First-principles data

According to PBEsol on HSE06 geometries, a C_O-Si_Hf pair in o-hafnium oxide (Pca21) (charge -1, spin 1/2, on the O site with 4 Hf at a mean 2.18 Å, about C1 symmetry, nucleus: Hf with 6 O at 2.04 to 2.35 Å and 1 C at 2.33 Å, 2.33 Å from the atom with the most spin) (remark: this charge is never the stable one; the electron may be partly the host's own; the isotropic part lacks core polarization) has an isotropic hyperfine coupling constant of ¹⁷⁷Hf of 62.8 MHz and a dipolar ¹⁷⁷Hf hyperfine coupling constant T (A∥ = a_iso + 2T) of 9.86 MHz.